Computed values

formula; system; theory; remark; result
Ir(CCHCHCHCH)(C2H4)2 (with cyclic CCHCHCHCH) adsorbed on the Ir(100) slab; -; rev-vdW-DF2; an adsorbate's ring lies on the surface, and has nearly left its metal; "q_Bader(ads) -0.16 e; ΔWF on adsorption, 1.86 nm² per adsorbate -0.97 eV; highest-frequency harmonic mode of the adsorbate 3112 cm⁻¹"
Hf(NMe2)4 adsorbed on fluorinated bixbyite In2O3(111), with 10.1 F per nm²; coverage 0.56 per nm², intact; r²SCAN+rVV10; "the gap nearly closes, so it's sensitive to the cell and method; one of several forms of this termination; a bond of the surface opens"; "total Bader charge summed over the adsorbate atoms, net of nuclear charge 0.52 e; vacuum energy level shift on adsorption -0.94 eV"
CHCHC on Al-terminated Ni2Al3(10-11); -; rev-vdW-DF2; -; "q_Bader(ads) -2.90 e; ΔWF on adsorption, 1.21 nm² per adsorbate 0.17 eV; highest-frequency harmonic mode of the adsorbate 3068 cm⁻¹"
SiH2Cl2 adsorbed on Si-terminated MnP-structured RhSi(011) (b < a < c) precovered with 20.2 Rh nm⁻²; periodic surface cell of 1.58 square nanometres; rev-vdW-DF2; "an adsorbed state may be short-lived; it may split as it lands"; "q_Bader(ads) 0.07 e; Δφ on adsorption -0.61 eV; highest-frequency harmonic mode of the adsorbate 2205 cm⁻¹"
Al(CH3)2 on Al/Ni-terminated NiAl(110) in the presence of preadsorbed CH3 (7.5 × 10¹⁴ cm⁻²); periodic surface cell of 0.94 square nanometres; rev-vdW-DF2; "the layer rearranges into a higher form than its reference, and a lower one may exist; an adsorbed state may be short-lived; the layer has a lower arrangement that the search missed"; "q_Bader(ads) 0.57 e; Δφ on adsorption 0.27 eV; highest-frequency harmonic mode of the adsorbate 3090 cm⁻¹"
HBr/amorphous HfO2 adsorption system with a bare substrate; adsorbed as the whole molecule, 0.84 per square nanometre; r²SCAN+rVV10; "one small patch, and a learned potential made the glass; at best metastable, as a reacted form is lower in r2SCAN+rVV10"; "total Bader charge summed over the adsorbate atoms, net of nuclear charge 0.06 e; vacuum energy level shift on adsorption -0.41 eV"
CH3CH(CH3)OH on C2H5-precovered Ru(0001) (4.9 C2H5/nm²); periodic surface cell of 1.02 square nanometres; rev-vdW-DF2; "the layer has a lower arrangement that the search missed; the search may have missed a lower arrangement of the layer"; "q_Bader(ads) -0.01 e; Δφ on adsorption -0.35 eV; highest-frequency harmonic mode of the adsorbate 3442 cm⁻¹"
CHNH2* on Al/Cu-terminated θ-CuAl2(101); -; rev-vdW-DF2; -; "q_Bader(ads) -1.13 e; ΔWF on adsorption, 1.41 nm² per adsorbate -0.36 eV; highest-frequency harmonic mode of the adsorbate 3316 cm⁻¹"